Calculated properties

Calculations on the etch step Br2(g) → Br (on 1 Ge) + Br (on 1 O) (Br2 breaking its Br-Br bond) on rutile-structured GeO2 (110) surface without adsorbates (1.07 nm² surface cell) with r²SCAN+rVV10 (remark: sensitive to the slab's thickness; charges from the smooth valence density) yield a total Bader charge of the atoms that came from the gas (with the products adsorbed) of -0.05 e.
Calculations on the etch step (*O)2SiF2 + COF2(g) → (*O)SiF3 + *OCOF (COF2 breaking the Si-O back bond; once the site has reacted with 1 HF) on a-SiO2 with 4.1 F atoms/nm² (cleavage of the 1.60 Å bond of the Si initially coordinated by F at 1.56 and 1.57 Å and O at 1.60 and 1.60 Å, cell area 1.45 nm²) with r²SCAN+rVV10 (remark: one patch of a glass that a learned potential made; one site of one small amorphous model; the surface is metastable, as it has a lower form; charges from the smooth valence density) yield a total Bader charge of the atoms that came from the gas (at the transition state) of -0.22 e and a total Bader charge of the atoms that came from the gas (with the products adsorbed) of -0.27 e.
Calculations on the etch step COF2(g) → COF (on 1 La and 1 O) + F (on 3 La), with the surface's La-O formed (COF2 breaking its C-F bond) on clean hexagonal La2O3(0001) (1.20 nm² surface cell) with r²SCAN+rVV10 (remark: charges from the smooth valence density) yield a total Bader charge of the atoms that came from the gas (with the products adsorbed) of -0.32 e.